We ran HSE06 on r²SCAN geometries on a Zn atom (bonded to 4 O; to 3 O without the defect; 2.28 Å from the defect) at interstitial H (charge -1; as a hydroxyl; nearest metals Zn at 2.3 Å, Zn at 2.5 Å, Ga at 2.6 Å, Zn at 2.6 Å and Ga at 2.7 Å) in amorphous InGaZnO4 (remark: such values missed their lab check; a learned potential made the glass; metals trap two of the electrons, and in HSE06 such forms are almost never as stable as charge +1) and found that its nuclear quadrupole coupling constant C_Q of ⁶⁷Zn is 9.9 MHz.